DFT results

formula	space group	case	method	result
LaPt2In7 (1 0 3)	I4/mmm, tetragonal	top layer In, then In, In and Pt	r2SCAN	WF 4.16 eV
Ba2TaMoO6 (1 0 0)	Fm-3m, cubic	top layer TaMoO4, then Ba2O2, from the bulk band edges	r²SCAN+U	electron affinity χ 2.44 eV